Computed values

formula, space group, theory, remark, result
trigonal Li2Pb2WO6, P-3, hybrid DFT (HSE06), -, calculated minimum direct band gap 3.79 eV; calculated band gap in the presence of spin-orbit coupling 2.80 eV; calculated SOC-corrected minimum direct gap 3.66 eV
C32H26O8, P-1, hybrid DFT (HSE06), -, calculated minimum direct band gap 2.53 eV; calculated band gap in the presence of spin-orbit coupling 2.49 eV
KMnPaO5, C2/c, r²SCAN+U, -, calculated minimum direct band gap 0.84 eV; calculated band gap in the presence of spin-orbit coupling 0.73 eV
tetragonal AcSbOS2, P4/nmm, hybrid DFT (HSE06), -, calculated minimum direct band gap 0.67 eV; calculated band gap in the presence of spin-orbit coupling 0.56 eV; calculated SOC-corrected minimum direct gap 0.56 eV
K2CdCr2O8·2H2O, P-1, hybrid DFT (HSE06), -, calculated minimum direct band gap 4.30 eV; calculated band gap in the presence of spin-orbit coupling 4.13 eV
orthorhombic AgGeO3, Pmma, hybrid DFT (HSE06), -, calculated minimum direct band gap 2.27 eV
orthorhombic InCmS3, Pmc21, hybrid DFT (HSE06), -, calculated minimum direct band gap 2.34 eV; calculated band gap in the presence of spin-orbit coupling 2.30 eV
Zn4Se3S, P-43m, GW (G0W0@r²SCAN), -, calculated minimum direct band gap 2.89 eV; quasiparticle weight at the valence band maximum 0.78; renormalisation factor Z at the conduction-band minimum 0.81; calculated band gap in the presence of spin-orbit coupling 2.79 eV; calculated SOC-corrected minimum direct gap 2.79 eV
Rb2Ag3Cl5, C2/m, hybrid DFT (HSE06), -, calculated minimum direct band gap 3.55 eV; calculated band gap in the presence of spin-orbit coupling 3.33 eV
tetragonal BeZnGe2As4, I-4, GW (G0W0@r²SCAN), -, calculated minimum direct band gap 1.70 eV; quasiparticle weight at the valence band maximum 0.78; renormalisation factor Z at the conduction-band minimum 0.78; calculated band gap in the presence of spin-orbit coupling 1.36 eV; calculated SOC-corrected minimum direct gap 1.60 eV
monoclinic Li2PbGeSe4, Cm, hybrid DFT (HSE06), -, calculated minimum direct band gap 2.58 eV; calculated band gap in the presence of spin-orbit coupling 1.77 eV; calculated SOC-corrected minimum direct gap 1.84 eV
monoclinic Y2CoPtO6, P21/c, hybrid DFT (HSE06), -, calculated minimum direct band gap 3.58 eV; calculated band gap in the presence of spin-orbit coupling 3.44 eV
monoclinic Na3SmDy2S6, C2/m, hybrid DFT (HSE06), 4f levels left out, calculated minimum direct band gap 3.52 eV
monoclinic Rb2TeS4, C2/m, r²SCAN+rVV10, -, calculated minimum direct band gap 1.89 eV; calculated band gap in the presence of spin-orbit coupling 1.75 eV
triclinic C23H29O4P, P1, hybrid DFT (HSE06), -, calculated minimum direct band gap 5.27 eV; calculated band gap in the presence of spin-orbit coupling 5.25 eV
trigonal LaCu3Se3, P-31m, hybrid DFT (HSE06), -, calculated minimum direct band gap 2.08 eV; calculated band gap in the presence of spin-orbit coupling 1.78 eV
trirutile LiFe2F6, P42nm, hybrid DFT (HSE06), -, calculated minimum direct band gap 1.58 eV
Cs2RbScBr6, Pmmn, r²SCAN+rVV10, -, calculated minimum direct band gap 3.72 eV
tetragonal LiAg2AsS4, I-42m, DFT (r2SCAN), -, calculated minimum direct band gap 1.19 eV
YAgMgTe3, P21/m, hybrid DFT (HSE06), -, calculated minimum direct band gap 1.18 eV; calculated band gap in the presence of spin-orbit coupling 0.87 eV; calculated SOC-corrected minimum direct gap 1.03 eV
monoclinic Cu3Sn(PO4)4, Pm, hybrid DFT (HSE06), -, calculated minimum direct band gap 1.55 eV; calculated band gap in the presence of spin-orbit coupling 1.44 eV
orthorhombic NiSbO4, Imma, hybrid DFT (HSE06), -, calculated minimum direct band gap 2.65 eV; calculated band gap in the presence of spin-orbit coupling 2.31 eV
cubic Cs2RbAuF6, Fm-3m, hybrid DFT (HSE06), -, calculated minimum direct band gap 3.11 eV; calculated band gap in the presence of spin-orbit coupling 3.02 eV
K2NaZn2H5C4O14, P21/c, hybrid DFT (HSE06), -, calculated minimum direct band gap 6.40 eV; calculated band gap in the presence of spin-orbit coupling 6.40 eV